Crystal, Symmetry, Functional, Result
Rb3TlV2O8, P-3m1, DFT-r2SCAN, Vzz(Tl) -1.47 ×10²¹ V/m²; asymmetry parameter of the electric field gradient at Tl 0.00; Vzz(V) -2.51 ×10²¹ V/m²; asymmetry parameter of the electric field gradient at V 0.00; absolute value of eQV_zz/h at the vanadium nucleus 3.16 MHz; highest zero-field quadrupole resonance frequency of the V nuclei 0.676 MHz
CdSb-type zinc monoantimonide, -, DFT-r2SCAN, Vzz(Zn) 4.30 ×10²¹ V/m²; asymmetry parameter of the electric field gradient at Zn 0.94; absolute value of eQV_zz/h at the zinc nucleus 12.7 MHz; highest zero-field quadrupole resonance frequency of the Zn nuclei 3.39 MHz; Vzz(Sb) 20.2 ×10²¹ V/m²; asymmetry parameter of the electric field gradient at Sb 0.56
Tl2Ta2O7, Fd-3m, DFT-r2SCAN, Vzz(Tl) -34.9 ×10²¹ V/m²; asymmetry parameter of the electric field gradient at Tl 0.00; Vzz(Ta) -5.21 ×10²¹ V/m²; asymmetry parameter of the electric field gradient at Ta 0.00; absolute value of eQV_zz/h at the tantalum nucleus 399 MHz; highest zero-field quadrupole resonance frequency of the Ta nuclei 85.6 MHz
La2Pt4CuSi3, P-4m2, DFT-r2SCAN, Vzz(La) -4.21 ×10²¹ V/m²; asymmetry parameter of the electric field gradient at La 0.34; absolute value of eQV_zz/h at the lanthanum nucleus 21.0 MHz; highest zero-field quadrupole resonance frequency of the La nuclei 4.44 MHz; Vzz(Cu) 3.00 ×10²¹ V/m²; asymmetry parameter of the electric field gradient at Cu 0.00
ZrPt12In3, P4/mmm, DFT-r2SCAN, Vzz(Zr) -0.62 ×10²¹ V/m²; asymmetry parameter of the electric field gradient at Zr 0.00; absolute value of eQV_zz/h at the zirconium nucleus 2.64 MHz; highest zero-field quadrupole resonance frequency of the Zr nuclei 0.792 MHz
ScPd, Cmcm, DFT-r2SCAN, Vzz(Sc) -0.57 ×10²¹ V/m²; asymmetry parameter of the electric field gradient at Sc 0.50; absolute value of eQV_zz/h at the scandium nucleus 3.04 MHz; highest zero-field quadrupole resonance frequency of the Sc nuclei 0.635 MHz; Vzz(Pd) -7.62 ×10²¹ V/m²; asymmetry parameter of the electric field gradient at Pd 0.57
CaLa3Rh4O12, Pm, DFT-r2SCAN, Vzz(Ca) -2.92 ×10²¹ V/m²; asymmetry parameter of the electric field gradient at Ca 0.06; absolute value of eQV_zz/h at the calcium nucleus 2.88 MHz; highest zero-field quadrupole resonance frequency of the Ca nuclei 0.618 MHz
Pd5ZnSi, P4/mmm, DFT-r2SCAN, Vzz(Zn) -0.16 ×10²¹ V/m²; asymmetry parameter of the electric field gradient at Zn 0.00; absolute value of eQV_zz/h at the zinc nucleus 0.476 MHz; highest zero-field quadrupole resonance frequency of the Zn nuclei 0.143 MHz; Vzz(Si) 0.06 ×10²¹ V/m²; asymmetry parameter of the electric field gradient at Si 0.00